Calculations on a neutral Sc-on-Al antisite in cubic Al4 Hf1 Sc1 [F4̄3m, No. 216] (48-site supercell) with PBEsol yield a D(E) averaged from about 0.4 eV below to about 0.4 eV above EF of 0.488 states/eV per atom.
With PBEsol+DMFT, we obtain for a neutral Mo vacancy in W2MoSe2Te4 [P3m1] (36-atom cell) a largest long-lived d-shell local moment in the paramagnetic state of 0.153 Bohr magnetons and a largest instantaneous d-shell magnetic moment of 1.799 Bohr magnetons.
Calculations on a neutral missing Ti atom in tetragonal Ca1 Ge1 Ir2 Ti1 [I4̄m2, No. 119] (25-site supercell) with MS0 yield a D(E) averaged from about 0.4 eV below to about 0.4 eV above EF of 0.576 states/eV per atom.
Calculations on monoclinic Cu1 Ir1 S2 [P2/m, No. 10] with MVS yield a calculated bandgap of 0.66 eV.
Calculations on monoclinic Cs1 F5 Pd2 [C2/c, No. 15] with PBEsol yield a D(E) averaged from about 0.4 eV below to about 0.4 eV above EF of 0.523 states/eV per atom.
Calculations on the (001) surface of Nb5Ru6Pt [Immm] (6.3 Å film) with r2SCAN yield a mean nearest-neighbour (NN) spacing of 2.617 Å, a slab thickness between the outermost nuclei of 4.629 Å and a shortest interatomic distance d_min of 2.557 Å.
With r²SCAN+rVV10, we obtain for a 2D sheet of orthorhombic Cd1 O8 Sn7 [Pmm2, No. 25] (1-layer slab) a formation energy of -1.24 eV per atom.
Calculations on Ba-site Y (18-fold site) in orthorhombic Ba3 Ge16 Ir4 [Fmmm, No. 69] (1 of 6 replaced) with PBEsol yield a substitutional energy of 0.70 eV.
Calculations on the (010) surface of SrSiO3 [Pna21] (11.3 Å film) with HLE17 yield a valence band maximum below the vacuum level of 6.88 eV.
Calculations on the (101) facet of tetragonal Ca1 Fe2 Si2 [I4/mmm, No. 139] (thickness t = 7.2 Å) with LDA yield a net spin moment of 0.64 μB per atom.
With DD-r²SCANH, we obtain for O-site Se (next to 1 Ga and 1 Ta) in trigonal Ca3 Ga3 O14 Si2 Ta1 [P321, No. 150] (1 of 28 replaced) a calculated largest gap near EF of 5.691 eV and a calculated electronic gap between occupied and empty levels of 5.691 eV.
Calculations on a slab cut parallel to the (110) plane of N1 S1 Zr4 (film thickness ca. 8 Å, Miller indices {100} in the underlying tetragonal lattice, Te substitution at the outermost S positions) with r2SCAN yield a calculated bandgap of 0.00 eV.